Computed values

formula & symmetry & functional & result \\
\hline
monoclinic RhNiY$_{2}$ & No. 11 & r²SCAN & ⟨V$_{Bader}$⟩(Y) 16.3 Å3; ⟨V$_{Bader}$⟩(Ni) 22.3 Å3; ⟨V$_{Bader}$⟩(Rh) 27.8 Å3 \\
C10H12BN3O2 & Pc & r²SCAN+rVV10 & ⟨V$_{Bader}$⟩(C) 9.8 Å3; ⟨V$_{Bader}$⟩(H) 5.2 Å3; ⟨V$_{Bader}$⟩(B) 1.6 Å3; ⟨V$_{Bader}$⟩(O) 17.4 Å3; ⟨V$_{Bader}$⟩(N) 13.0 Å3 \\
triclinic VBiCaO$_{5}$ & No. 2 & r²SCAN & ⟨V$_{Bader}$⟩(Ca) 12.1 Å3; ⟨V$_{Bader}$⟩(Bi) 20.0 Å3; ⟨V$_{Bader}$⟩(V) 7.5 Å3; ⟨V$_{Bader}$⟩(O) 15.7 Å3 \\
trigonal NiTlIO$_{6}$ & No. 149 & r²SCAN & ⟨V$_{Bader}$⟩(Tl) 15.9 Å3; ⟨V$_{Bader}$⟩(Ni) 8.4 Å3; ⟨V$_{Bader}$⟩(I) 8.7 Å3; ⟨V$_{Bader}$⟩(O) 12.7 Å3 \\
trigonal NaTlBaCl6 & P312, #149 & r²SCAN+rVV10 & ⟨V$_{Bader}$⟩(Na) 8.8 Å3; ⟨V$_{Bader}$⟩(Tl) 17.6 Å3; ⟨V$_{Bader}$⟩(Ba) 28.4 Å3; ⟨V$_{Bader}$⟩(Cl) 34.9 Å3 \\
orthorhombic Cu$_{2}$Si & No. 65 & r²SCAN & ⟨V$_{Bader}$⟩(Cu) 11.1 Å3; ⟨V$_{Bader}$⟩(Si) 13.5 Å3 \\
triclinic C$_{12}$H$_{7}$Br$_{3}$O & No. 2 & r²SCAN+rVV10 & ⟨V$_{Bader}$⟩(C) 10.6 Å3; ⟨V$_{Bader}$⟩(H) 6.7 Å3; ⟨V$_{Bader}$⟩(O) 14.0 Å3; ⟨V$_{Bader}$⟩(Br) 35.7 Å3 \\
monoclinic Pd$_{2}$Zr$_{6}$O & No. 14 & r²SCAN & ⟨V$_{Bader}$⟩(Zr) 18.6 Å3; ⟨V$_{Bader}$⟩(Pd) 25.7 Å3; ⟨V$_{Bader}$⟩(O) 11.1 Å3 \\
cubic Be$_{2}$Cu & No. 227 & r²SCAN & ⟨V$_{Bader}$⟩(Cu) 13.7 Å3; ⟨V$_{Bader}$⟩(Be) 2.6 Å3 \\
LaCu2GaSi & P4/nmm & r²SCAN & ⟨V$_{Bader}$⟩(La) 21.0 Å3; ⟨V$_{Bader}$⟩(Cu) 15.5 Å3; ⟨V$_{Bader}$⟩(Ga) 17.7 Å3; ⟨V$_{Bader}$⟩(Si) 18.4 Å3 \\
Ba2LaIrO6 & C2/m & r²SCAN & ⟨V$_{Bader}$⟩(Ba) 23.7 Å3; ⟨V$_{Bader}$⟩(La) 17.3 Å3; ⟨V$_{Bader}$⟩(Ir) 11.1 Å3; ⟨V$_{Bader}$⟩(O) 13.6 Å3 \\
rhombohedral K2PbSnBr6 & R3, #146 & r²SCAN+rVV10 & ⟨V$_{Bader}$⟩(K) 22.4 Å3; ⟨V$_{Bader}$⟩(Pb) 25.5 Å3; ⟨V$_{Bader}$⟩(Sn) 23.6 Å3; ⟨V$_{Bader}$⟩(Br) 43.0 Å3 \\
hexagonal AcTeF & No. 194 & r²SCAN+rVV10 & ⟨V$_{Bader}$⟩(Ac) 23.7 Å3; ⟨V$_{Bader}$⟩(Te) 41.7 Å3; ⟨V$_{Bader}$⟩(F) 13.2 Å3 \\
orthorhombic LaSr$_{2}$Si$_{4}$ & No. 71 & r²SCAN & ⟨V$_{Bader}$⟩(Sr) 20.9 Å3; ⟨V$_{Bader}$⟩(La) 24.0 Å3; ⟨V$_{Bader}$⟩(Si) 26.9 Å3 \\
Rb4Np3S10 & I4/mmm & r²SCAN+rVV10 & ⟨V$_{Bader}$⟩(Rb) 28.2 Å3; ⟨V$_{Bader}$⟩(Np) 17.7 Å3; ⟨V$_{Bader}$⟩(S) 32.0 Å3 \\
monoclinic Te & No. 12 & r²SCAN+rVV10 & ⟨V$_{Bader}$⟩(Te) 32.0 Å3 \\
monoclinic C$_{4}$H$_{6}$PtS$_{6}$ & No. 14 & r²SCAN+rVV10 & ⟨V$_{Bader}$⟩(Pt) 22.9 Å3; ⟨V$_{Bader}$⟩(C) 10.3 Å3; ⟨V$_{Bader}$⟩(H) 6.1 Å3; ⟨V$_{Bader}$⟩(S) 24.2 Å3 \\
monoclinic CrMnF$_{4}$ & No. 14 & r²SCAN+U & ⟨V$_{Bader}$⟩(Mn) 10.2 Å3; ⟨V$_{Bader}$⟩(Cr) 10.9 Å3; ⟨V$_{Bader}$⟩(F) 14.3 Å3 \\
rhombohedral DyOF & - & r²SCAN & ⟨V$_{Bader}$⟩(Dy) 13.0 Å3; ⟨V$_{Bader}$⟩(O) 13.8 Å3; ⟨V$_{Bader}$⟩(F) 12.2 Å3 \\
tetragonal PaCr$_{2}$NaO$_{8}$ & No. 119 & r²SCAN & ⟨V$_{Bader}$⟩(Na) 7.7 Å3; ⟨V$_{Bader}$⟩(Cr) 7.6 Å3; ⟨V$_{Bader}$⟩(Pa) 15.2 Å3; ⟨V$_{Bader}$⟩(O) 14.9 Å3 \\
tetragonal NiCuCs$_{2}$Cl$_{6}$ & No. 139 & r²SCAN+U+rVV10 & ⟨V$_{Bader}$⟩(Cs) 32.8 Å3; ⟨V$_{Bader}$⟩(Cu) 11.6 Å3; ⟨V$_{Bader}$⟩(Ni) 10.7 Å3; ⟨V$_{Bader}$⟩(Cl) 26.5 Å3 \\
monoclinic AuRhBa$_{5}$ & No. 15 & r²SCAN & ⟨V$_{Bader}$⟩(Ba) 48.6 Å3; ⟨V$_{Bader}$⟩(Rh) 45.0 Å3; ⟨V$_{Bader}$⟩(Au) 54.7 Å3 \\
tetragonal GaNbSc & No. 129 & r²SCAN & ⟨V$_{Bader}$⟩(Sc) 12.4 Å3; ⟨V$_{Bader}$⟩(Nb) 18.7 Å3; ⟨V$_{Bader}$⟩(Ga) 27.0 Å3 \\
monoclinic GeNb$_{2}$O$_{6}$ & No. 15 & r²SCAN & ⟨V$_{Bader}$⟩(Ge) 17.2 Å3; ⟨V$_{Bader}$⟩(Nb) 9.2 Å3; ⟨V$_{Bader}$⟩(O) 13.1 Å3 \\
Y2Cu3 & Cmcm & r²SCAN & ⟨V$_{Bader}$⟩(Y) 16.9 Å3; ⟨V$_{Bader}$⟩(Cu) 21.4 Å3 \\
tetragonal AlNi$_{4}$Zr$_{5}$ & No. 83 & r²SCAN & ⟨V$_{Bader}$⟩(Zr) 15.5 Å3; ⟨V$_{Bader}$⟩(Ni) 18.9 Å3; ⟨V$_{Bader}$⟩(Al) 17.2 Å3 \\
trigonal MoWSeS$_{3}$ & No. 156 & r²SCAN+rVV10 & ⟨V$_{Bader}$⟩(W) 13.3 Å3; ⟨V$_{Bader}$⟩(Mo) 12.5 Å3; ⟨V$_{Bader}$⟩(Se) 22.8 Å3; ⟨V$_{Bader}$⟩(S) 21.2 Å3 \\
rhombohedral Lu$_{2}$CaK$_{7}$B$_{15}$O$_{30}$ & No. 155 & r²SCAN & ⟨V$_{Bader}$⟩(K) 20.5 Å3; ⟨V$_{Bader}$⟩(Ca) 12.6 Å3; ⟨V$_{Bader}$⟩(Lu) 12.2 Å3; ⟨V$_{Bader}$⟩(B) 1.6 Å3; ⟨V$_{Bader}$⟩(O) 17.2 Å3 \\
monoclinic IrSr$_{2}$Rb$_{2}$O$_{6}$ & No. 12 & r²SCAN & ⟨V$_{Bader}$⟩(Rb) 26.0 Å3; ⟨V$_{Bader}$⟩(Sr) 17.3 Å3; ⟨V$_{Bader}$⟩(Ir) 11.0 Å3; ⟨V$_{Bader}$⟩(O) 16.3 Å3 \\
monoclinic PbTl$_{2}$GeCl$_{6}$ & No. 12 & r²SCAN+rVV10 & ⟨V$_{Bader}$⟩(Tl) 34.0 Å3; ⟨V$_{Bader}$⟩(Pb) 23.4 Å3; ⟨V$_{Bader}$⟩(Ge) 15.7 Å3; ⟨V$_{Bader}$⟩(Cl) 31.6 Å3 \\
monoclinic NpBa$_{2}$K$_{3}$S$_{6}$ & No. 12 & r²SCAN+rVV10 & ⟨V$_{Bader}$⟩(K) 22.3 Å3; ⟨V$_{Bader}$⟩(Ba) 27.5 Å3; ⟨V$_{Bader}$⟩(Np) 18.5 Å3; ⟨V$_{Bader}$⟩(S) 36.3 Å3 \\
orthorhombic Pt$_{5}$MnMg$_{6}$ & No. 71 & r²SCAN & ⟨V$_{Bader}$⟩(Mg) 5.3 Å3; ⟨V$_{Bader}$⟩(Mn) 16.8 Å3; ⟨V$_{Bader}$⟩(Pt) 28.2 Å3 \\